Computed values

compound  case  functional  remark  ¹⁷O quadrupole coupling constant (C_Q) [MHz]  quadrupole asymmetry parameter η
low-density amorphous InGaZnO4 (5.24 g/cm³)  O atom (neighbours Ga at 1.87 Å (which has 4 O), In at 2.02 Å (4 O), Zn at 2.17 Å (4 O); 1.84 Å from the defect) at an O vacancy (charge +2; the missing O was bonded to 1 In, 2 Ga and 1 Zn; nearest metals Ga at 1.9 Å, Ga at 2.0 Å, Zn at 2.1 Å, In at 2.5 Å and Zn at 3.7 Å)  LAK on r2SCAN geometries  such values missed their lab check; a learned potential made the glass; includes a lasting rearrangement of the glass; the sign means little, as η is near 1  5.34  0.92